interstitial Cl in amorphous Ga-Zn oxide (Ga:Zn = 5:1), mean over sites, Fermi level at the conduction band minimum, against ½Cl2 | DD-PBE0 (remark: a learned potential made the glass; not checked against measurements) | energy required to form the defect in charge state -1 -1.76 eV